DFT results

r2SCAN+U gives EuGe2VO7 (C2) a local magnetic moment on Eu of 6.19 Bohr magnetons and a local magnetic moment on V of 1.31 Bohr magnetons.
DFT (r2SCAN) predicts that Pd14NiFe (No. 38) has a local magnetic moment on Fe of 3.57 Bohr magnetons and a local magnetic moment on Ni of 1.19 Bohr magnetons.
DFT (r2SCAN) predicts that PtNiCo (No. 44) has a local magnetic moment on Co of 2.12 Bohr magnetons, a local magnetic moment on Ni of 0.82 Bohr magnetons and a local magnetic moment on Pt of 0.38 Bohr magnetons.
DFT (r2SCAN) predicts that Zn2FeMn (No. 99) has a local magnetic moment on Mn of 3.69 Bohr magnetons and a local magnetic moment on Fe of 2.89 Bohr magnetons.